Simulation summary

Ni3PdSi4 (space group P2_1/m), at 300 K
functional: DFT-r2SCAN
remark: metallic, and in good metals electrons carry most of the heat; the lattice part leaves out scattering by electrons, so may be too high
electronic thermal conductivity by Wiedemann Franz at 300 K: 52 W/(m K)
lattice thermal conductivity (a): 6.7 W/(m K)
lattice thermal conductivity (b): 5.9 W/(m K)
lattice thermal conductivity (c): 5.9 W/(m K)

hP12-WB2 (space group P63/mmc), at 300 K
functional: DFT-r2SCAN
remark: metallic, and in good metals electrons carry most of the heat; the lattice part leaves out scattering by electrons, so may be too high
electronic thermal conductivity by Wiedemann Franz at 300 K: 64 W/(m K)
lattice thermal conductivity (a): 82 W/(m K)
lattice thermal conductivity (b): 82 W/(m K)
lattice thermal conductivity (c): 49 W/(m K)

ZrGa2-type TiAl2, at 300 K
functional: DFT-r2SCAN
remark: metallic, and in good metals electrons carry most of the heat; the lattice part leaves out scattering by electrons, so may be too high
electronic thermal conductivity by Wiedemann Franz at 300 K: 45 W/(m K)
lattice thermal conductivity (a): 28 W/(m K)
lattice thermal conductivity (b): 23 W/(m K)
lattice thermal conductivity (c): 28 W/(m K)

Ti2Pd3 (space group Cmcm), at 300 K
functional: DFT-r2SCAN
remark: metallic, and in good metals electrons carry most of the heat; the lattice part leaves out scattering by electrons, so may be too high
electronic thermal conductivity by Wiedemann Franz at 300 K: 15 W/(m K)
lattice thermal conductivity (a): 2.3 W/(m K)
lattice thermal conductivity (b): 2.4 W/(m K)
lattice thermal conductivity (c): 2.9 W/(m K)

Ni3PtSi4 (space group P2_1/m), at 300 K
functional: DFT-r2SCAN
remark: metallic, and in good metals electrons carry most of the heat; the lattice part leaves out scattering by electrons, so may be too high
electronic thermal conductivity by Wiedemann Franz at 300 K: 44 W/(m K)
lattice thermal conductivity: 5.1 W/(m K)
isotopically pure lattice thermal conductivity: 5.2 W/(m K)
lattice thermal conductivity in 100 nm grains: 3.1 W/(m K)
lattice thermal diffusivity: 1.8 mm²/s
isochoric heat capacity: 2.87 MJ/(m³ K)
heat capacity weighted anharmonic linewidth percent of frequency: 1.3

rhombohedral molybdenum diboride, at 300 K
functional: DFT-r2SCAN
remark: metallic, and in good metals electrons carry most of the heat; the lattice part leaves out scattering by electrons, so may be too high
electronic thermal conductivity by Wiedemann Franz at 300 K: 74 W/(m K)
lattice thermal conductivity: 75 W/(m K)
isotopically pure lattice thermal conductivity: 110 W/(m K)
lattice thermal conductivity in 100 nm grains: 24 W/(m K)
lattice thermal diffusivity: 26 mm²/s
isochoric heat capacity: 2.89 MJ/(m³ K)
heat capacity weighted anharmonic linewidth percent of frequency: 0.28

Ti8C5 (space group R-3m), at 300 K
functional: DFT-r2SCAN
remark: metallic, and in good metals electrons carry most of the heat; the lattice part leaves out scattering by electrons, so may be too high
electronic thermal conductivity by Wiedemann Franz at 300 K: 17 W/(m K)
lattice thermal conductivity: 42 W/(m K)
isotopically pure lattice thermal conductivity: 45 W/(m K)
lattice thermal conductivity in 100 nm grains: 18 W/(m K)
lattice thermal diffusivity: 17 mm²/s
isochoric heat capacity: 2.46 MJ/(m³ K)
heat capacity weighted anharmonic linewidth percent of frequency: 0.44

TiCr2 (space group Fd-3m), at 300 K
functional: DFT-r2SCAN
remark: metallic, and in good metals electrons carry most of the heat; the lattice part leaves out scattering by electrons, so may be too high
electronic thermal conductivity by Wiedemann Franz at 300 K: 52 W/(m K)
lattice thermal conductivity: 110 W/(m K)
isotopically pure lattice thermal conductivity: 140 W/(m K)
lattice thermal conductivity in 100 nm grains: 51 W/(m K)
lattice thermal diffusivity: 38 mm²/s
isochoric heat capacity: 2.78 MJ/(m³ K)
heat capacity weighted anharmonic linewidth percent of frequency: 0.087

FeAl6 (space group Cmcm), at 300 K
functional: DFT-r2SCAN
remark: metallic, and in good metals electrons carry most of the heat; the lattice part leaves out scattering by electrons, so may be too high
electronic thermal conductivity by Wiedemann Franz at 300 K: 18 W/(m K)
lattice thermal conductivity (a): 4.6 W/(m K)
lattice thermal conductivity (b): 4.4 W/(m K)
lattice thermal conductivity (c): 3.7 W/(m K)

WGe2 (space group I4/mmm), at 300 K
functional: DFT-r2SCAN
remark: metallic, and in good metals electrons carry most of the heat; the lattice part leaves out scattering by electrons, so may be too high
electronic thermal conductivity by Wiedemann Franz at 300 K: 27 W/(m K)
lattice thermal conductivity: 17 W/(m K)
isotopically pure lattice thermal conductivity: 19 W/(m K)
lattice thermal conductivity in 100 nm grains: 12 W/(m K)
lattice thermal diffusivity: 6.5 mm²/s
isochoric heat capacity: 2.59 MJ/(m³ K)
heat capacity weighted anharmonic linewidth percent of frequency: 0.44

CrB-type tantalum monoboride, at 300 K
functional: DFT-r2SCAN
remark: metallic, and in good metals electrons carry most of the heat; the lattice part leaves out scattering by electrons, so may be too high
electronic thermal conductivity by Wiedemann Franz at 300 K: 81 W/(m K)
lattice thermal conductivity (a): 150 W/(m K)
lattice thermal conductivity (b): 120 W/(m K)
lattice thermal conductivity (c): 190 W/(m K)

B13C2 (space group R-3m), at 300 K
functional: DFT-r2SCAN
remark: metallic, and in good metals electrons carry most of the heat; the lattice part leaves out scattering by electrons, so may be too high
electronic thermal conductivity by Wiedemann Franz at 300 K: 16 W/(m K)
lattice thermal conductivity (a): 110 W/(m K)
lattice thermal conductivity (b): 110 W/(m K)
lattice thermal conductivity (c): 94 W/(m K)